Compound; Space group; Case; Method; Remark; Result
Mg2LaNi9; R-3m, No. 166; +1% (0001) biaxial strain, out-of-plane dimension fixed; DFT (PBEsol); -; "near-Fermi-level density of states (DOS, window half-width ≈ 0.4 eV) 1.038 states/eV per atom; highest spin moment of any atom 0.288 μB; strain energy Es 2.277 meV atom⁻¹; direction-averaged in-plane stress σip (positive for tension) 3.111 GPa"
GaTe (gallium telluride); -; ultrathin sheet, biaxial strain ε∥ = +1.5%; PBE+D3(BJ); without LO-TO splitting; highest phonon wavenumber at q = 0 (without LO–TO splitting) 277 cm-1
GeIn2S2Te2; Imm2, No. 44; -; PET-MAD-S 1.6 (machine-learned potential); without LO-TO splitting; highest phonon wavenumber at q = 0 (without LO–TO splitting) 276 cm-1
ZrTa3Si4; Pm; -; PET-OMAD-S (machine-learned potential); -; B0 174 GPa